At the r2SCAN level, MgAg2Au (P4/mmm) shows a real part of the relative permittivity at 633 nm of -21 and an ε2 at 633 nm of 9.1.